{"formula": "Sr₂PbSnO₆ (strontium lead tin oxide)", "sg": "C2/m, no. 12", "xc": "r²SCAN", "computed band gap [eV]": 1.16}
{"formula": "BiSbSeTe₂", "case": "two-dimensional structure", "xc": "GGA-PBEsol", "computed band gap [eV]": 0.69}